Simulation summary

According to r2SCAN, Pr4H [Pm-3m, cubic] (remark: 4f moments left out) has a net magnetization of 0.00 μ_B/atom.
Experiment gives Cu2Se (Fm-3m) a formation enthalpy of -55 kJ/mol, or -0.19 eV/atom (α cubic). At the r2SCAN level, cubic Cu2Se shows a formation energy from the elements of -0.03 eV per atom.
According to PBEsol, (2/3 ML H + 1/3 ML Br)/Si(111) under an applied strain of −3% (remark: counted from the hydrogen-terminated face) has a surface stress change of 0.0787 N/m.
At the VASP (PBE+U) level, Al13Ga23N36 containing barium as an impurity shows an E_t − E_v of 1.418 eV, a log₁₀ C_p of -10.7 cm³/s, a DLTS signal peak temperature T_p of 708 K and a radiative C_n of 0.124 10⁻¹³ cm³/s.
According to r2SCAN+rVV10, Sr2AlH4I3 [Pc] has a net magnetization of 0.00 μ_B/atom.
At the r2SCAN level, BaAgGe [P63/mmc, hexagonal] shows an average volume per atom of 28.9 Å³ per atom.
According to r2SCAN, Ca3Si4 [C2/c, monoclinic] has a net magnetization of 0.00 μ_B/atom.
At the PBE level, H in Rh doped with 10 ppm Cu under +0.7 GPa at T = 145 °C (remark: positive pressure is hydrostatic tension) shows an E_bind (trap) of 0.0545 eV.
According to r2SCAN, Sr2AlSbO6 [Fm-3m, cubic] has a formation energy from the elements of -2.79 eV per atom.
According to our DFT code (PBEsol), WS2: monolayer WS2 with 1 O and 2 H added, and 2 W removed, structure 80d00f has an energy relative to the initial configuration of -1.68 eV.
At the PBE level, PtCd [P4/mmm] shows a density of 14.59 g cm⁻³, an energy above the lowest-energy combination of other phases of -56 meV per atom, a crystal binding energy relative to isolated atoms of 3.46 eV per atom and a total density of states (TDOS) at E_F of 0.28 per eV per atom.
At the r2SCAN+rVV10 level, the (10-10) surface of BiCuTe2 [P63mc] shows an E_surf of 0.42 J m-2.
At the HSE06 level, wolframite InTaO4 [P2/c] shows a computed lowest direct bandgap of 5.50 eV.
According to r2SCAN, cubic Laves phase LaNi2 has a net magnetization of 0.00 μ_B/atom.
According to r2SCAN, the (0001) CaAuSi surface [P-6m2, hexagonal] has an electron work function of 2.01 eV.
At the VASP (PBE) level, ⅔ OH + ⅓ F on diamond (111) at +2% strain shows a reaction energy for surface grafting of 1.18 eV per site, an IP of 6.09 eV and an electron affinity of 2.08 eV.
At the r2SCAN level, Mg3NiSi2 [Pmn21, orthorhombic] shows a computed bandgap of 0.00 eV.
At the r2SCAN level, the (0001) NaAc4AsTe4 surface [R-3m, rhombohedral] shows an E_surf of 0.31 J m-2.
According to r2SCAN, RePt3B [P-3m1, trigonal] (remark: the magnetic order is undecided) has an abs(P(E_F)) of 0.0 %.
According to r2SCAN, BaCuTeF [P4/nmm, tetragonal] has a density of 6.27 g cm⁻³, an energy above the lowest-energy combination of other phases of -10 meV per atom and a crystal binding energy relative to isolated atoms of 4.41 eV per atom.
According to r2SCAN, the (001) PbF4 surface [I4/mmm, tetragonal] has an ionization energy of 11.19 eV.
At the r2SCAN level, KCu2Si [P63/mmc, hexagonal] shows a density of 3.73 g cm⁻³, an energy above the lowest-energy combination of other phases of 5 meV per atom, a crystal binding energy relative to isolated atoms of 3.41 eV per atom and a total density of states (TDOS) at E_F of 0.41 per eV per atom.
At the G0W0@r2SCAN level, InOI [Pmmn, orthorhombic] (start: r²SCAN) shows a minimum direct band gap E_g (G0W0 on r2SCAN) of 3.05 eV and a ΔE_g (direct minus fundamental, G0W0 from r²SCAN) of 0.22 eV.
According to r2SCAN+rVV10, against HSE06's band edges, a Pb_Bi center in BiThI7 [C2/m, monoclinic] has a donor level below the CBM of 2.93 eV, an E_A − E_V of 0.70 eV and an ionization energy of the deepest defect level, measured from the nearer band edge of 0.70 eV.
At the r2SCAN level, BaYS2 [Fd-3m, cubic] shows a density of 4.64 g cm⁻³, an energy above the lowest-energy combination of other phases of 27 meV per atom, a crystal binding energy relative to isolated atoms of 5.33 eV per atom and a total density of states (TDOS) at E_F of 0.36 per eV per atom.
According to the free ion's multiplets, EuPd3 [Pm-3m, cubic] has an effective magnetic moment of the free f ion at 300 K of 3.1 Bohr magnetons.
According to r2SCAN+rVV10, PbMg2SnO6 [R-3, rhombohedral] has a net magnetization of 0.00 μ_B/atom.
According to r2SCAN, Mg2NiSi [P63/mmc] has an average volume per atom of 16.1 Å³ per atom.
At the PBE level, BaY2In3 [P4/mmm, tetragonal] shows a density of 6.03 g cm⁻³, an energy above the lowest-energy combination of other phases of 16 meV per atom, a crystal binding energy relative to isolated atoms of 3.34 eV per atom and a total density of states (TDOS) at E_F of 0.70 per eV per atom.
At the r2SCAN+rVV10 level, the (0001) Zr2Nb2Tl2C3 surface [P-3m1, trigonal] shows an E_surf of 0.86 J m-2.
According to VASP (PBEsol, Makov-Payne), threefold vacancy beside two Si in polar HfO2 at Δμ(O) = −1.5 eV has a relaxation energy of the first added electron of 1.55 eV, an optical trap depth of the first electron of 2.61 eV, a U_eff of -0.564 eV and a binding energy (BE) of 2.19 eV.
At the r2SCAN level, V4ZnGe2Si [I4/mcm, tetragonal] shows a maximum magnetic moment on an individual atom of 1.31 Bohr magnetons, a magnetization of 0.00 T, an abs(P(E_F)) of 0.0 % and an energy change from FM to the most stable non-FM ordering of -50 meV per magnetic atom.